DFT results

Calculations on InMoF6 in Fm-3m with r2SCAN+U yield a K/G of 2.73, a longitudinal acoustic velocity of 6.22 km s⁻¹, a shear sound velocity of 3.09 km s⁻¹, an average acoustic velocity of 3.46 km s⁻¹, a Debye temperature θD of 397 K and a minimum phonon thermal conductivity of 1.0 W/mK.

Calculations on the barium gadolinium oxide Ba₃Gd₄O₉ in R32, no. 155 with r2SCAN yield a K/G of 2.39, a longitudinal acoustic velocity of 4.88 km s⁻¹, a shear sound velocity of 2.53 km s⁻¹, an average acoustic velocity of 2.83 km s⁻¹, a Debye temperature θD of 323 K and a minimum phonon thermal conductivity of 0.81 W/mK.

Calculations on C₁₃H₉NO₄ in P1̄, no. 2 with r2SCAN+rVV10 yield a K/G of 2.88, a longitudinal acoustic velocity of 3.73 km s⁻¹, a shear sound velocity of 1.82 km s⁻¹, an average acoustic velocity of 2.04 km s⁻¹, a Debye temperature θD of 290 K and a minimum phonon thermal conductivity of 0.94 W/mK.

Calculations on the Y-Ni-Rh compound Y₄Ni₃Rh in Pmm2, no. 25 with r2SCAN (remark: metallic, and in good metals electrons carry most of the heat) yield a K/G of 3.25, a longitudinal acoustic velocity of 4.30 km s⁻¹, a shear sound velocity of 2.01 km s⁻¹, an average acoustic velocity of 2.26 km s⁻¹, a Debye temperature θD of 246 K and a minimum phonon thermal conductivity of 0.62 W/mK.